DFT results

SevenNet-0 (machine-learned potential) gives Co3IrSb4Te4 (R3) an energy of formation of -0.28 eV per atom. In experiments on unstrained SiC (hexagonal, P63mc), the static permittivity is 10 (300 K). r2SCAN+D4 gives 2H-SiC (under biaxial strain of +2.4% in the (11-20) plane) a static permittivity of 10.2. r²SCAN predicts that V4CuRe3As4 (I4mm) has a volume of 14.4 Å³ per atom. MACE-MPA-0 (machine-learned potential) predicts that Ta3NbAu (Cm) has a bulk modulus of 182 GPa. PBEsol predicts that Zn2Ni3As (R-3m) has an energy of formation of -0.19 eV per atom. SevenNet-l3i5 (machine-learned potential) gives Cd3Zn4Se7 (R3m) a bulk modulus of 50 GPa. GFN1-xTB (tight binding) predicts that Ga5AlP2As4 (R3) has an elastic constant C44 of 23.86 GPa, a Poisson's ratio (Hill average) of 0.265, a Vickers hardness (empirical estimate) of 4.730 GPa, a longitudinal speed of sound in a polycrystal of 4.705 km/s, a transverse speed of sound in a polycrystal of 2.662 km/s and an elastic Debye temperature of 309.6 K. HSEsol gives Si7C (Amm2) (remark: without LO-TO splitting) a top optical phonon of 660 cm⁻¹. PBEsol predicts that BaZnBO3F (P-6) (+2% biaxial strain in the (11-20) plane) has an energy relative to the unstrained cell of 4.373 meV/atom and a mean in-plane stress, positive in tension of 2.526 GPa. r²SCAN predicts that ordered In0.2Ga0.8P0.6As0.4 (I-4m2) has a lowest optical phonon at the zone centre (negative if imaginary) of 52.55 cm⁻¹. In the lab, CuI (marshite, F-43m) shows a density of 5.63 g/cm³. rVV10 gives CuI (C2/m) a density of 5.135 g/cm³, a mean distance to the nearest neighbour of 2.515 Å, a lattice constant a of 7.155 Å, a lattice constant b of 5.216 Å, a lattice constant c of 6.671 Å and a β of the conventional cell of 98.29 °. When Co3Si (phase not stated) is measured, the band gap is 0 eV (metallic, no gap). r²SCAN gives Co3Si (P63/mmc) a calculated band gap of 0.00 eV. vdW-DF3-opt1 predicts that TaPtGa (F-43m) has a lowest optical phonon at the zone centre (negative if imaginary) of 170.9 cm⁻¹. HISS gives InHBr (Immm) a calculated band gap of 2.14 eV. PET-OMat-S+D3(BJ) (machine-learned potential) gives CdZn5O6 (P3m1) a volume of 12.8 Å³ per atom. BLYP gives ordered Ga0.5Al0.5Sb (Pmc21) a hole mass (harmonic mean over directions) of 0.107 m_e. HISS predicts that Ti2AlC (R-3m) has a lowest optical phonon at the zone centre (negative if imaginary) of 190.2 cm⁻¹. PBEsol predicts that Cd5AuAg2 (Immm) (remark: doubtful: the cell and its end members may not have kept one structure) has an energy of mixing from Au3Ag and Cd3Ag in the Cmmm structure of -64.05 meV/atom. BEEF-vdW gives Sr2AlNbO6 (I4/m) (-2.4% uniaxial strain along [110]) (remark: doubtful) a calculated band gap of 2.96 eV. PET-OMat-S (machine-learned potential) predicts that Co2Fe3 (C2/m) has a lowest optical phonon at the zone centre (negative if imaginary) of 150.7 cm⁻¹. SOGGA predicts that Hg2Cd4SeTe5 (P3m1) has a shear modulus (Hill average) of 12.99 GPa, a Young's modulus (Hill average) of 35.47 GPa, an elastic constant C11 of 61.80 GPa, an elastic constant C12 of 37.60 GPa, an elastic constant C13 of 30.54 GPa and an elastic constant C33 of 73.02 GPa. SCAN+rVV10 gives Li4PbSb2 (R-3m) (remark: doubtful: the cell isn't fully relaxed) a mean electron mass of 0.22 electron masses. HSE06+D3(BJ) gives ordered Al2Se1.5S1.5 (Cm) (uniaxial strain ∥ [001]: -1%) a calculated smallest direct gap of 2.294 eV, an energy relative to the unstrained cell of 0.721 meV/atom and a uniaxial stress, positive in tension of -1.126 GPa. PET-OMat-S (machine-learned potential) gives HfTaGe4 (C2/m) (remark: without LO-TO splitting) a top optical phonon of 184 cm⁻¹.